r2SCAN+rVV10 run on a free-standing (101) film of 6 cation layers cut from tetragonal (P42/nmc) ZrO2, indexed on a 3.6 × 3.6 × 5.2 Å cell, bare, doped with 1 Y for Zr and 1 interstitial H per 45 Å² cell, dopants in the outermost cation layer (remark: this method missed its lab check; the doped film is only metastable with the dopants in the middle) finished: segregation energy of Y dopants from mid-film sites (negative if energetically favourable) = -1.998 eV per Y
r2SCAN on r2SCAN+rVV10 geometries run on isolated slab with 6 metal-atom layers built from bulk P21/c HfO2 in the (001) orientation, 2×1 cell, bare, 1 Y_Hf + 1 H_i per 53 Å² cell, dopants in the second cation layer (remark: the same calculation in r2SCAN+rVV10 missed its lab check; includes a move of the H to the surface) finished: segregation energy of Y dopants from mid-film sites (negative if energetically favourable) = -1.132 eV per Y